DFT-r2SCAN run on BaNd2CuO5 (P4/mbm) finished: local magnetic moment on Cu excluding 4f moments = 0.61 Bohr magnetons
DFT-r2SCAN run on ErFe₄Ge₂ (P4₂/mnm, No. 136) finished: local magnetic moment on Er excluding 4f moments = -0.14 Bohr magnetons, local magnetic moment on Fe excluding 4f moments = 2.67 Bohr magnetons, local magnetic moment on Ge excluding 4f moments = -0.07 Bohr magnetons
DFT-r2SCAN run on Tb₆Mn₂₃ (Fm3̄m, No. 225) finished: local magnetic moment on Tb excluding 4f moments = 0.13 Bohr magnetons
DFT-r2SCAN run on DyFe₆Ga₆ (Immm, No. 71) finished: local magnetic moment on Dy excluding 4f moments = -0.15 Bohr magnetons
DFT-r2SCAN run on Sm₂MnGa₆ (Fm3̄m, No. 225) finished: local magnetic moment on Mn excluding 4f moments = 3.08 Bohr magnetons, local magnetic moment on Ga excluding 4f moments = -0.04 Bohr magnetons
r²SCAN+rVV10 run on Cs3Ho3NpS8 (R-3m) finished: local magnetic moment on Np excluding 4f moments = 2.94 Bohr magnetons